MgSnF6 [#148]; hybrid DFT (HSE06); calculated band gap 7.62 eV
NaSnH [#11]; DFT (r2SCAN); shear modulus (Hill average) 13.74 GPa; Young's modulus (Hill average) 33.89 GPa; Poisson's ratio (Hill average) 0.234; longitudinal speed of sound in a polycrystal 3.283 km/s; transverse speed of sound in a polycrystal 1.935 km/s; elastic Debye temperature 229.5 K
ordered Ga0.2Al0.8Sb [#119]; DFT (r2SCAN); volume 29.4 Å³/atom
GaAl4N2As3 [#119]; hybrid DFT (HSE06); shear modulus (Hill average) 58.53 GPa; Young's modulus (Hill average) 148.3 GPa; elastic constant C11 201.4 GPa; elastic constant C12 60.41 GPa; elastic constant C13 80.51 GPa; elastic constant C33 125.9 GPa
Hf3Ti3CoSeS [#174]; HISS+SOC; calculated band gap 0.00 eV
Al6C3N2 [#166]; DFT (PBEsol); bulk modulus 171 GPa
SrScF5 [#71]; HSE06+BSE; binding energy of the lowest direct exciton 3.059 eV; energy of the lowest bright exciton 6.713 eV; refractive index at 589 nm with excitons 1.490
La4Cu4O4SSe3 [#99], under uniaxial strain of +0.8% in the [110] direction; DFT (PBEsol); calculated band gap 1.45 eV